Calculated properties

bare Rh(111), surface Rh atom (bonded to H and 9 Rh; level with the adsorbate-free surface's top heavy atom; one of 6 alike) beside reacted SiH3Cl (split into ClSi (on Rh) and 3 × H (on Rh)), coverage 1.01 per nm² / PBEsol ΔSCF on r2SCAN+rVV10 geometries (remark: its lab check passed, but had no case like this; other products may be lower) / Rh 3d5/2 binding energy (referenced to the Fermi level, calibrated to one measured line): 306.82 eV / ΔE$_B$(Rh 3d5/2) relative to the substrate line: -0.40 eV